First-principles data

According to HSE06, the V_Ga–Te_As complex in ZB gallium arsenide (charge 0, spin 1, about C3v symmetry, nucleus: As with 4 Ga at 2.45 to 2.48 Å, 4.12 Å from the atom with the most spin, mean of 6 alike) (remark: the ground state is unsure; probably depends on the cell's size) has a ⁷⁵As NQCC of 15.6 MHz, an EFG asymmetry parameter η of 0.57, a net spin within the atom's Voronoi cell of 0.044 electrons, a spin-up minus spin-down s occupation in the atom's PAW sphere of 0.001 electrons and an atomic p spin population ρp (PAW sphere) of 0.026 electrons.